compound & symmetry & method & result \\
\hline
Mn5O8 & C2/m & r²SCAN+U & ΔG(*OH) 1.25 eV; overpotential for water oxidation to O₂ 0.93 V; Gibbs free energy change for converting adsorbed OH to adsorbed O 2.16 eV; abs(ΔG_O* − ΔG_OH* − 1.6 eV) 0.56 eV \\
SnVO4 & Cmmm & r²SCAN+U & ΔG(*OH) 0.35 eV; overpotential for water oxidation to O₂ 1.22 V; Gibbs free energy change for converting adsorbed OH to adsorbed O 0.98 eV \\
NiGe(BO3)2 & R-3 & r²SCAN+U & ΔG(*OH) 2.24 eV; overpotential for water oxidation to O₂ 1.01 V; Gibbs free energy change for converting adsorbed OH to adsorbed O 2.09 eV; abs(ΔG_O* − ΔG_OH* − 1.6 eV) 0.49 eV \\
FeSbO4 & Cmmm & r²SCAN+U & ΔG(*OH) 2.28 eV; overpotential for water oxidation to O₂ 1.10 V; Gibbs free energy change for converting adsorbed OH to adsorbed O 2.33 eV; abs(ΔG_O* − ΔG_OH* − 1.6 eV) 0.73 eV \\
La4Co3O9 & Pnma & r²SCAN+U & ΔG(*OH) 0.03 eV; overpotential for water oxidation to O₂ 0.56 V; Gibbs free energy change for converting adsorbed OH to adsorbed O 1.43 eV; abs(ΔG_O* − ΔG_OH* − 1.6 eV) 0.17 eV \\
Ag2Mo2O7 & P-1 & DFT (r2SCAN) & ΔG(*OH) 2.27 eV; overpotential for water oxidation to O₂ 1.04 V; Gibbs free energy change for converting adsorbed OH to adsorbed O 2.16 eV; abs(ΔG_O* − ΔG_OH* − 1.6 eV) 0.56 eV \\
SmCrTeO6 & P-31c & r²SCAN+U & ΔG(*OH) 0.56 eV; overpotential for water oxidation to O₂ 0.69 V; Gibbs free energy change for converting adsorbed OH to adsorbed O 1.03 eV; abs(ΔG_O* − ΔG_OH* − 1.6 eV) 0.57 eV \\
FeCrTeO6 & P42nm & r²SCAN+U & ΔG(*OH) 1.09 eV; overpotential for water oxidation to O₂ 0.77 V; Gibbs free energy change for converting adsorbed OH to adsorbed O 1.09 eV; abs(ΔG_O* − ΔG_OH* − 1.6 eV) 0.51 eV \\
orthorhombic CaMoO3 & - & r²SCAN+U & ΔG(*OH) -0.59 eV; overpotential for water oxidation to O₂ 1.42 V; Gibbs free energy change for converting adsorbed OH to adsorbed O 0.59 eV; abs(ΔG_O* − ΔG_OH* − 1.6 eV) 1.01 eV \\